First-principles data

HSE06 gives Cl1 O3 Tl1 (R3m) (remark: doubtful: it relaxed to a cell whose proportions differ from the given one's by over 8%) an electron effective mass of 0.70 m_e. mBEEF predicts that Al4 Ba1 Pb1 S8 (P422) has an electron effective mass of 1.72 m_e. r2SCAN predicts that Ac1 Na1 Pb2 S3 Se1 (Imm2) has an electron effective mass of 0.27 m_e. TASK gives Ge1 Hf1 O4 (P4/nbm) (remark: doubtful) an electron effective mass of 1.10 m_e. vdW-DF-cx gives Cl1 F1 Rb1 (I4/mmm) an electron effective mass of 1.78 m_e. rVV10 predicts that S4 Te2 W3 (Cm) (remark: doubtful) has an electron effective mass of 0.55 m_e. PBEsol predicts that Mg4TaNbO9 (P3c1) has an electron effective mass of 1.35 m_e. rVV10 gives a sheet of GeO (Pca21) (1 layer) an electron effective mass of 1.00 m_e. vdW-DF-cx predicts that Al4 Ga1 In1 P2 Sb4 (Cm) (remark: doubtful) has an electron effective mass of 0.19 m_e. r2SCAN+D3(BJ) predicts that a free-standing 2D crystal of Au2 F8 Sn1 (P-1) (2 layers) has an electron effective mass of 2.49 m_e. rVV10 predicts that a free-standing 2D crystal of Ca1 Mg1 P2 Se6 (R3) (3 layers) has an electron effective mass of 0.49 m_e. mBEEF predicts that Tl4C2Se5S (P1) (remark: doubtful) has an electron effective mass of 1.72 m_e.